| crystal | space group | case | functional | remark | surface energy [J/m2] |
|---|---|---|---|---|---|
| (11$\bar{2}$0) trigonal YScCu$_{2}$Ga$_{2}$ surface | P$\bar{3}$m1 | 8.5 Å thick layer | optB88-vdW | doubtful: it includes the strain energy of another functional's geometry | 1.77 |
| (010) monoclinic YScIn$_{2}$N$_{4}$ surface | P2$_{1}$/m | 6.6 Å thick layer | SevenNet-l3i5 (machine-learned potential) | - | 1.57 |
| (0001) hexagonal HfGe$_{2}$ surface | P6$_{2}$22 | 7.0 Å thick layer | DFT (r2SCAN) | - | 1.66 |
| (010) laurionite-type SrHOI surface | - | 8.4 Å thick layer | PBEsol+D3(BJ) | doubtful: it includes the strain energy of another functional's geometry | 0.68 |